Computed values

* Ba2NiPtO6 [P3m1]: DFT (PBEsol) alloy formation enthalpy from the P63mc parent compounds BaNiO3 and BaPtO3 5.464 meV per atom